## single palladium atom on the (110) face of tungsten
r2SCAN+rVV10 results
closest W separation at the energetically most favourable adsorption site: 2.55 Å
adatom height at the lowest-energy site, relative to the outermost atom of the clean surface: 1.96 Å
Bader charge at the most stable site: -0.53 e
unsigned Hirshfeld spin moment of the adatom in its ground-state adsorption site: 0.00 Bohr magnetons